At the optB86b-vdW level, a bilayer of HfSSe (S-Hf-Se from the bottom) on GaSe sliding from AbbA BaC to AbbA CbA stacking (bottom-up stacking notation, uppercase anions, strained into a commensurate 1×1 cell) (remark: not checked against measurements; sensitive to the choice of valence shells) shows an interlayer binding energy (in AbbA CbA stacking) of 20.18 meV/Å², a sliding energy barrier out of the AbbA CbA stacking of 20.79 meV per unit cell, a sliding barrier per area (out of AbbA CbA stacking) of 1.734 meV/Å², an interlayer sliding barrier out of the AbbA BaC stacking of 7.76 meV per unit cell and a peak interlayer shear stress (out of AbbA CbA stacking) of 361 MPa.

At the optB86b-vdW level, 6-layer MoS$_2$ with AbA BcB CaC AbA BcB AbA stacking (sites labeled bottom to top, uppercase for anions and lowercase for cations) (remark: not checked against measurements; this method probably binds layers somewhat too strongly) shows an interlayer binding energy per interface of 25.24 meV/Å^2.

At the rev-vdW-DF2 level, a stack of two identically oriented WS$_2$ monolayers gliding from the AbA BcB to the AbA CaC arrangement (with -4% biaxial strain applied, stacking notation starts at the bottom, capitals mark anions) (remark: not checked against measurements; this method probably binds layers somewhat too strongly) shows an interlayer binding energy of 23.08 meV/Å^2, an interlayer sliding barrier of 12.92 meV per unit cell and an area-normalized sliding barrier of 1.611 meV/Å^2.

At the rev-vdW-DF2 level, a heterostructure of monolayer PtSe$_2$ on polar monolayer CuInP$_2$Se$_6$ (PtSe$_2$(√3×√3)/polar layer(1×1), interlayer twist 30°, polar layer strained to commensurability, its Cu-free face at the interface, its dipole away from the interface) (remark: not checked against measurements; sensitive to the choice of valence shells) shows an interlayer binding energy of 19.61 meV/Å^2 and an interlayer spacing d (between the facing atomic planes) of 2.960 Å.

At the optB86b-vdW level, the PtSSe/HfS$_2$ heterobilayer (PtSSe on top, ordered S-Pt-Se from the bottom) under interlayer sliding from AbC AbC to AbC BcA stacking (bottom-up stacking notation, uppercase anions, strained into a commensurate 1×1 cell) (remark: not checked against measurements; sensitive to the choice of valence shells) shows an interlayer binding energy (AbC AbC stacking) of 23.06 meV/Å^2, a barrier to interlayer sliding from the AbC AbC stacking order of 34.40 meV per unit cell, an energy barrier per unit area for interlayer sliding away from AbC AbC stacking of 3.033 meV/Å^2, an interlayer sliding barrier out of the AbC BcA stacking of 6.61 meV per unit cell and a maximum interlayer shear stress for sliding out of AbC AbC stacking of 630 MPa.

At the rev-vdW-DF2 level, AP-stacked bilayer PtS$_2$ along the sliding path from AbC AcB to AbC BaC (with -2% biaxial strain applied, stacking notation starts at the bottom, capitals mark anions) (remark: not checked against measurements; this method probably binds layers somewhat too strongly) shows an interlayer binding energy of 20.23 meV/Å^2, an interlayer sliding barrier of 22.27 meV per unit cell and an area-normalized sliding barrier of 2.129 meV/Å^2.

According to rev-vdW-DF2, a bilayer of BiTeBr (Te-Bi-Br from the bottom) sliding from AbC AcB to AbC BaC stacking (sites labeled bottom to top, uppercase for anions and lowercase for cations) (remark: not checked against measurements; sensitive to the choice of valence shells) has an E$_b$ (AbC BaC stacking) of 14.35 meV/Å^2, a sliding energy barrier from AbC BaC stacking of 22.54 meV per unit cell, a sliding energy barrier per unit area, starting from AbC BaC stacking of 1.422 meV/Å^2, a sliding energy barrier from AbC AcB stacking of 18.29 meV per unit cell and a maximum restoring shear stress for interlayer sliding away from AbC BaC stacking of 291 MPa.

At the rev-vdW-DF2 level, a 3-layer stack of BN in Ab Ca Ac stacking (sites labeled bottom to top, uppercase for anions and lowercase for cations) (remark: not checked against measurements; this method probably binds layers somewhat too strongly) shows an interlayer binding energy per interface of 20.76 meV/Å^2.